First-principles data

LAK on r²SCAN geometries run on amorphous ternary oxide containing indium and gallium in a mole ratio of 1 to 2, O atom (bonded to 3 Ga; 2.95 Å from the defect) at an O vacancy holding one H (charge +1; as H on metal; the missing O was bonded to 2 In and 2 Ga; nearest metals Ga at 1.9 Å, In at 2.1 Å, In at 2.3 Å, Ga at 2.5 Å and Ga at 3.7 Å) (remark: such values missed their lab check; a learned potential made the glass; the structure isn't a minimum in HSE06) finished: quadrupole coupling C_Q of ¹⁷O = 4.08 MHz
r²SCAN with semicore states run on amorphous oxide with a metal composition of In:Ga:Zn = 1:3:6, O atom (bonded to 2 Ga and 1 Zn at 1.84 to 1.99 Å), quenched structure 8, no defects (remark: such values missed their lab check; a learned potential made the glass) finished: quadrupole coupling C_Q of ¹⁷O = 5.29 MHz
LAK on r²SCAN geometries run on amorphous In-Ga oxide (In:Ga = 3:1), O atom (bonded to 2 In and 1 Ga; to 3 In and 1 Ga without the defect; 3.50 Å from the defect) at interstitial H (charge +1; as a hydroxyl; nearest metals Ga at 2.5 Å, In at 2.5 Å, Ga at 2.7 Å, In at 2.7 Å and Ga at 3.0 Å) (remark: such values missed their lab check; a learned potential made the glass; includes a lasting rearrangement of the glass) finished: quadrupole coupling C_Q of ¹⁷O = 4.38 MHz
LAK on r²SCAN geometries run on amorphous oxide with a metal composition of In:Ga:Zn = 2:3:1, O atom (bonded to 2 In, 1 Ga and 1 Zn; 3.45 Å from the defect) at interstitial H (charge -1; as H on metal; nearest metals In at 1.8 Å, In at 2.1 Å, Ga at 2.7 Å, Ga at 2.8 Å and In at 3.2 Å) (remark: such values missed their lab check; a learned potential made the glass; the structure isn't a minimum in HSE06; usually not the lowest form at this charge; includes a lasting rearrangement of the glass) finished: quadrupole coupling C_Q of ¹⁷O = 3.17 MHz